DFT results

compound; symmetry; method; remark; result
AuAgMo16; C2/m, #12; PET-MAD-S 1.6 (machine-learned potential); -; cell volume per atom 16.1 Å^3/atom
Au3Mo; Pmmn, #59; DFT-PBEsol; -; net magnetization 0.21 μB/atom
Cu7Tl; Fm-3m; PET-OMAD-S (machine-learned potential); -; lowest ω_opt(Γ) (< 0 if imaginary) 76.15 cm-1
AgCuNi12Rh2; Cmmm, #65; DFT-PBEsol; -; cell volume per atom 11.3 Å^3/atom
Kr; P63/mmc; DFT (LDA); -; cell volume per atom 37.7 Å^3/atom
Tl4Ga3InSe8; P3m1, #156; r²SCAN+D3(BJ); doubtful: the gap is so narrow that the bands may be crossed or inverted; computed smallest direct gap 0.156 eV
SnGe4Si7; Cm, #8; DFT-PBEsol; -; "cell parameter a 14.69 Å; b 3.941 Å; cell parameter along the c axis 9.439 Å; density 3.831 g/cc; mean nearest-neighbour distance 2.396 Å; angle between the a and c axes of the conventional cell 106.0 deg"
CuKCsBrCl6; P4/nmm, #129; MACE-MPA-0 (machine-learned potential); -; heat of formation -1.12 eV/atom